Calculated properties

revPBE gives FeCo2Ni intermetallic (space group P-6m2) an electronic density of states near the Fermi level (within about 0.2 eV) of 1.055 states/eV per atom, a mean magnitude of the group velocity on the Fermi surface of 2.605 10⁵ m/s, a spin polarization around the Fermi energy of -61.50 % and a largest local spin magnetic moment μ_spin of 2.328 μ_B. SCAN gives RuPt2Ni intermetallic (space group P4/mmm) (-1.2% uniaxial strain along [110]) an electronic density of states near the Fermi level (within about 0.2 eV) of 1.332 states/eV per atom, a total energy per atom referenced to zero strain of 2.875 meV atom⁻¹ and a σ (uniaxial, tension positive) of -5.718 GPa. PBEsol predicts that PtCdSi (space group F-43m) has an electronic density of states near the Fermi level (within about 0.2 eV) of 0.417 states/eV per atom and a mean magnitude of the group velocity on the Fermi surface of 9.717 10⁵ m/s. BLYP predicts that Pb4C3Ge (space group Amm2) (-1% biaxial strain in the (010) plane) has an electronic density of states near the Fermi level (within about 0.2 eV) of 0.265 states/eV per atom, a total energy per atom referenced to zero strain of 1.539 meV atom⁻¹ and an average in-plane stress (σ_xx + σ_yy)/2 (tensile > 0) of -0.998 GPa. RPBE gives Be (space group P63/mmc) (at 16 GPa) an electronic density of states near the Fermi level (within about 0.2 eV) of 0.046 states/eV per atom. rVV10 predicts that the indium telluride In4Te3 (space group R-3m) has an electronic density of states near the Fermi level (within about 0.2 eV) of 0.531 states/eV per atom. r2SCAN predicts that Zr2NCl (space group P-6m2) (on the lattice of Ti2NCl) has an electronic density of states near the Fermi level (within about 0.2 eV) of 0.288 states/eV per atom and a mean magnitude of the group velocity on the Fermi surface of 4.916 10⁵ m/s. LDA predicts that CuIr (space group P4/mmm) has an electronic density of states near the Fermi level (within about 0.2 eV) of 1.486 states/eV per atom and a mean magnitude of the group velocity on the Fermi surface of 3.452 10⁵ m/s. optB88-vdW predicts that Cd (space group R-3m) has an electronic density of states near the Fermi level (within about 0.2 eV) of 0.347 states/eV per atom, a mean magnitude of the group velocity on the Fermi surface of 14.14 10⁵ m/s, a Hill shear modulus of 8.88 GPa, a Hill Young's modulus E_H of 25.09 GPa, an elastic constant C11 of 50.12 GPa and an elastic constant C12 of 40.55 GPa. Experimentally, Cd (hcp (A3), P63/mmc) has a shear modulus of 24.52 GPa. Experimentally, Cd (hexagonal close-packed, P63/mmc) has a Young's modulus of 62.3 GPa. PBEsol predicts that the thorium silicide ThSi (space group P63/mmc) (+3% uniaxial strain along [0001]) has an electronic density of states near the Fermi level (within about 0.2 eV) of 0.362 states/eV per atom, a mean magnitude of the group velocity on the Fermi surface of 2.659 10⁵ m/s, a total energy per atom referenced to zero strain of 14.77 meV atom⁻¹ and a σ (uniaxial, tension positive) of 4.796 GPa. LDA gives the hafnium zirconium titanium telluride HfZrTiTe6 (space group P3m1) (+1.5% biaxial strain in the (0001) plane, other dimensions held) an electronic density of states near the Fermi level (within about 0.2 eV) of 0.389 states/eV per atom. PBEsol gives the silver scandium selenide AgScSe2 (space group P4/mmm) an electronic density of states near the Fermi level (within about 0.2 eV) of 0.342 states/eV per atom. PBEsol predicts that a 2D form of GeIn2Te4 (-1.5% biaxial strain in its plane) has an electronic density of states near the Fermi level (within about 0.2 eV) of 0.238 states/eV per atom, a total energy per atom referenced to zero strain of 3.540 meV atom⁻¹ and an avg. in-plane σ_2D (tension > 0) of -1.802 N/m. PBEsol gives the cobalt palladium silicide Co3PdSi4 (space group R3) (+1% biaxial strain in the (10-10) plane) an electronic density of states near the Fermi level (within about 0.2 eV) of 0.427 states/eV per atom, a total energy per atom referenced to zero strain of 2.554 meV atom⁻¹ and an average in-plane stress (σ_xx + σ_yy)/2 (tensile > 0) of 3.580 GPa. PBE gives cubic H3Y (+1.2% biaxial strain in the (001) plane) an electronic density of states near the Fermi level (within about 0.2 eV) of 0.072 states/eV per atom. PBE gives the iron gallium telluride FeGa2Te4 (space group P-42m) (remark: not the ground state) an electronic density of states near the Fermi level (within about 0.2 eV) of 0.386 states/eV per atom, a spin polarization around the Fermi energy of -49.93 % and a largest local spin magnetic moment μ_spin of 3.031 μ_B.